Simulation summary

Calculations on p-toluidine adsorbed on bare W(110) (1.13 nm² cell) with r²SCAN+rVV10 yield a nearest-neighbor distance from the molecule's C to surface W of 2.18 Å, a nearest-neighbor distance from the molecule's N to surface W of 2.28 Å, an increase in d(C-C) over its gas-phase value for the adsorbed molecule's most stretched C-C bond of 6 % and a net QTAIM (Bader) charge of the adsorbed species of -1.20 e.
With TASK, we obtain for an N vacancy near the interface of Si3N4 on Si(001) (2.1 Å into the amorphous Si3N4 from interface 1, at a site bonded to 3 Si) (remark: one site in one model; the same calculation in HSE06 missed its lab check) an effective electron correlation energy, U_eff, of the defect in charge state 0 of 0.77 eV.
Calculations on an O-site vacancy adjacent to a Ga-on-Zn antisite in IGZO (space group P2/m) (ordered-cation cell, O site, neighbours 3 In + 1 Zn, d_avg = 2.12 Å, M = 1 μB (q = +2), M = 0 μB (q = +1), metastable at q = +1) with HISS + one-dimensional multiphonon theory with HSE06 coupling (remark: one charge is never the lowest (negative U); the pair isn't bound at some charges; one vibration describes it poorly; such values missed their lab check badly, and real capture can be far faster) yield a hole-capture cross section of the +1 charge state at 300 K, direct multiphonon process of 4.5e-24 cm².
Calculations on MoO2I adsorbed on Si-terminated Mo3Si(110) with detailed balance with unit sticking on rev-vdW-DF2 (remark: this method missed its lab check on binding energies) yield a desorption rate constant at 200 °C, log10(k/s⁻¹) of -30.3, a desorption rate constant at 300 °C, log10(k/s⁻¹) of -21.7 and a desorption rate constant at 400 °C, log10(k/s⁻¹) of -15.6.
Calculations on a Ga atom (bonded to 4 O; 3.17 Å from the defect) at an O vacancy (charge +2; the missing O was bonded to 2 Ga and 1 Zn; nearest metals Zn at 2.6 Å, Ga at 2.9 Å, Ga at 3.0 Å, Ga at 3.1 Å and Ga at 3.2 Å) in a-Ga-Zn-O (cation ratio Ga:Zn = 2:1) with LAK on r²SCAN geometries (remark: such values missed their lab check; a learned potential made the glass) yield a gallium-71 quadrupolar coupling C_Q of 14.4 MHz.
Calculations on CH3Cl adsorbed on Al/Sc-terminated Al3Sc(111) with detailed balance with unit sticking on r²SCAN+rVV10//rev-vdW-DF2 (remark: the same calculation in rev-vdW-DF2 missed its lab check on binding energies) yield a desorption rate constant at 200 °C, log10(k/s⁻¹) of 8.8, a desorption rate constant at 300 °C, log10(k/s⁻¹) of 9.8 and a desorption rate constant at 400 °C, log10(k/s⁻¹) of 10.4.
With a collision-limit estimate on r²SCAN-D4//PBE0-D3(BJ), we obtain for the gas-phase reaction [AlMe2(vinyl)]2 → 2 AlMe2(vinyl) (remark: not checked against measurements) a log10 k_∞ (s⁻¹), upper bound, 200 °C of 6.6, a log10 k_∞ (s⁻¹), upper bound, 300 °C of 8.9 and a log10 k_∞ (s⁻¹), upper bound, 400 °C of 10.5.
Calculations on Ti on Zr's site in monoclinic ZrO2 (space group P21/c) (charge -2, spin 1, about C1 symmetry, nucleus: Zr with 7 O at 1.98 to 2.32 Å, 3.93 Å from the atom with the most spin) with DD-PBE0 on HSE06 geometries (remark: hardly checked against measurements for such a metal; the isotropic part lacks core polarization) yield a ⁹¹Zr anisotropic hyperfine coupling constant b (A∥ = a + 2b) of 0.40 MHz.
Calculations on cyclo[CCH2CH2CHCHCH2CH2CH]* + * → cyclo[CCCH2CH2CHCHCH2CH2]* + H* over Ru(0001) with r²SCAN+rVV10//rev-vdW-DF2 (remark: the same calculation in rev-vdW-DF2 missed its lab check) yield a reaction barrier measured from the adsorbed reactant of 0.08 eV.
Calculations on the gas-phase ion-pair formation e⁻ + GaCl(NMe2) → Ga(NMe2)⁺ + Cl⁻ + e⁻ with ωB97M-V//ωB97X-D3(BJ) (remark: not checked against measurements) yield a thermochemical reaction threshold ΔE(0 K) of 6.20 eV.
Calculations on an intermediate in the gas-phase formation of Ta(CH3)F4 and Al(CH3)2F from TaF5 and Al(CH3)3 via ligand exchange (singlet, with both the reactant and the product bonds) with PW6B95-D3(BJ)//ωB97X-D3(BJ) (remark: not checked against measurements) yield an enthalpy relative to the separated reactants at 298 K of -112.4 kJ mol⁻¹.
Calculations on the reaction SiH4 → SiH3* + H* on amorphous Al2O3 surface bearing 7.2 OH groups per nm² (1.11 nm² periodic slab, gas held at 10 Pa) with transition-state theory on optB88-vdW//r²SCAN+rVV10 (remark: r2SCAN+rVV10 missed its lab check on sticking probabilities; includes a surface proton's move; one patch of a glass that a learned potential made; the product can fall back, so it assumes a further step that takes 1 s; the slab has a lower form; with estimated vibrations) yield a base-10 logarithm of the per-site net rate in s⁻¹ at 150 °C, assuming no competing reactions of -17.1, a base-10 logarithm of the per-site net rate in s⁻¹ at 250 °C, assuming no competing reactions of -16.5, a base-10 logarithm of the per-site net rate in s⁻¹ at 350 °C, assuming no competing reactions of -16.1 and a base-10 logarithm of the per-site net rate in s⁻¹ at 450 °C, assuming no competing reactions of -15.8.
Calculations on a primary knock-on arsenic atom in gallium arsenide (space group F-43m) (24.8 eV PKA bonded to 4 Ga, 144-atom supercell, 0 K, recoil along [-0.08 -1 -0.75], 33° from the direction to a bonded neighbor, impact parameter 0.6 Å relative to the As atom 4.0 Å ahead, single trajectory) with r²SCAN molecular dynamics yield a potential energy increase ΔU with respect to the ideal lattice after 674.97 fs of 15.79 eV and a potential energy increase ΔU with respect to the ideal lattice after 1012.47 fs of 14.22 eV.
Calculations on a Ti-site vacancy in antiferrodistortive strontium titanate (charge -3, spin 1/2, about C1 symmetry, nucleus: Ti with 6 O at 1.85 to 2.07 Å, 3.94 Å from the atom with the most spin) with HSE06 hybrid DFT (remark: this charge is never the stable one; some of the distortion may be the host's own) yield a principal value of A(⁴⁷Ti) with the smallest magnitude of 0.35 MHz, a ⁴⁷Ti hyperfine matrix eigenvalue with the second-largest absolute value of 1.16 MHz, a largest-magnitude principal value of the ⁴⁷Ti hyperfine tensor of 1.25 MHz and a core-polarization contribution to the ⁴⁷Ti isotropic hyperfine coupling of -0.34 MHz.
Calculations on an O atom (bonded to 2 Ga and 1 Zn; to 2 Ga and 2 Zn without the defect; 3.10 Å from the defect) at an O vacancy (charge 0; the missing O was bonded to 1 In, 1 Ga and 2 Zn; nearest metals Ga at 1.7 Å, Zn at 1.9 Å, Zn at 2.0 Å, In at 2.9 Å and Ga at 3.2 Å) in amorphous In-Ga-Zn oxide (In:Ga:Zn = 4:2:3) with r2SCAN meta-GGA (remark: such values missed their lab check; a learned potential made the glass) yield a C_Q(¹⁷O) of 2.12 MHz and a quadrupole asymmetry parameter η of 0.65.
Calculations on the reaction Rh(acac)2* + H* → Rh(acac)* + Hacac* on Al/Rh-terminated RhAl(110) (Hacac: acetylacetone (enol), acac: acetylacetonate) with harmonic transition-state theory on RPBE//rev-vdW-DF2 (remark: the barrier may be far too high, as the path may not begin at the reactant's lowest pose; only an estimate, as no saddle converged) yield a log10 of the forward reaction rate per site in s⁻¹ at unit coverages and 200 °C of 1.3, a log10 of the forward reaction rate per site in s⁻¹ at unit coverages and 300 °C of 3.5, a log10 of the forward reaction rate per site in s⁻¹ at unit coverages and 400 °C of 5.0 and a log10(k_rev/s⁻¹) at 300 °C, per site at unit coverages of 3.9.
With ωB97M-V/SMD//B3LYP-D4, we obtain for the second intermediate in the aqueous cleavage of the Si-N bond of SiF3-N(SiH3)2 (a cluster model of silicon nitride) by H3PO4 with H3O⁺ (3 further explicit waters, etchant at 1 mol/L, its parts already together, associative path; at this point: adduct) a WBI(Si–N_leaving) of 0.46, an IAO-derived charge of the silicon center of 2.01 e, an intrinsic atomic orbital (IAO) charge of the departing nitrogen of -1.10 e and a Si-O WBO (newly formed bond) of 0.65.
Calculations on reacted MoCl5 (split into ClMo (on Mo) and 4 × Cl (on Mo)) on Mo(110) (clean surface) (at a coverage of 0.89/nm²) with r²SCAN on r²SCAN+rVV10 geometries (remark: other products may be lower) yield a work function with the adsorbate present of 5.12 eV.
With RPBE on r²SCAN+rVV10 geometries, we obtain for Nb (single atom) / free-standing pristine 1L GaS (remark: not checked against measurements; the top is a crossing of two electronic states; the highest hop lies on one face, not in the crossing; a lower state that displaces an atom of the sheet isn't counted) an E_b for penetration through the sheet, from the most stable site of 2.11 eV.
With DFT-LDA, we obtain for lanthanum and germanium co-doped monoclinic HfO2 (P21/c) on 12.5% and 6.25% of cation sites respectively, with 3.12% of O sites vacant for charge compensation (zero external stress, random alloy modelled by one Hf26La4Ge2O62 SQS) (remark: not checked against measurements; the monoclinic phase is strongly distorted) a short lattice constant of the pseudocubic cell of 5.103 Å, a b_pc (a_pc ≤ b_pc ≤ c_pc) of 5.148 Å and a largest of the three pseudocubic cell lengths of 5.255 Å.
Calculations on the etch step (*O)3ZrF + HCl(g) → (*O)2ZrClF···*OH (HCl adding across the Zr-O back bond; Zr in place of the reacting Si atom) on α-cristobalite SiO2(101) surface with 4.9 single silanols/nm² (lateral cell size: 1.63 nm²) with HSE06-D3(BJ)//r²SCAN+rVV10 with a CCSD(T) cluster correction (remark: not checked against measurements; a lower adsorbed state, with the proton already passed, may exist) yield a pre-reaction adsorption energy (negative = favorable) of -0.48 eV.
With scalar-relativistic r²SCAN, we obtain for a neutral N atom interacting with a neutral Rh atom in vacuum (lowest-energy spin-unrestricted solution found) a spin-squared expectation value ⟨S²⟩ at 1 Å of 0.00, a spin-squared expectation value ⟨S²⟩ at 1.1 Å of 0.00, a spin-squared expectation value ⟨S²⟩ at 1.2 Å of 0.00, a spin-squared expectation value ⟨S²⟩ at 1.3 Å of 0.00, a spin-squared expectation value ⟨S²⟩ at 1.4 Å of 2.01 and a spin-squared expectation value ⟨S²⟩ at 1.5 Å of 2.01.
Calculations on the fluorine-on-oxygen substitutional defect in amorphous indium-gallium-zinc oxide (In:Ga:Zn molar ratio of 3:1:1) (O site, pre-defect bonds to In of 2.03/2.06/2.09 Å, E_F = E_C, vs. ½F2 and ½O2) with HSE06 (relaxed in HSE06) (remark: a learned potential made the glass; not checked against measurements; one site in one model) yield a formation energy of the defect in the +1 charge state of -1.57 eV.
Calculations on interstitial N at the 1/2⟨110⟩ 60° dislocation in Ir (space group Fm-3m) (Burgers vector 1/2⟨110⟩, line along ⟨110⟩, glide plane (111), one defect per 8.1 Å of line) with DFT (PBEsol) (remark: the same calculation in r2SCAN missed its lab check in other metals) yield an E_b to the dislocation, positive if attractive of 1.76 eV.